Simulation summary

| compound | symmetry | system | functional | remark | ε_s |
|---|---|---|---|---|---|
| CsLuSeTe | R3m | - | r2SCAN meta-GGA | - | 12.0 |
| CsNbCl6 | R-3 | at 8 GPa | r2SCAN meta-GGA | - | 8.0 |
| CdBeSSe | Cm | - | r2SCAN meta-GGA | - | 9.5 |
| CdMg3ZnS2Te3 | Cm | ε_biax = -2.4% in the (001) plane, all other strains zero | r2SCAN meta-GGA | - | 8.2 |
| lithium thioantimonate | P-43m | ε_biax = +1% in the (001) plane, all other strains zero | DFT (PBEsol) | doubtful | 7.1 |
| Ca2Sb2O7 | P-1 | - | DFT (PBEsol) | - | 10.3 |
| Li2MgSnSe4 | I-4 | - | r2SCAN meta-GGA | - | 7.3 |
| Zn4SSe3 | P3m1 | -0.5% (0001) biaxial strain | r2SCAN meta-GGA | - | 9.0 |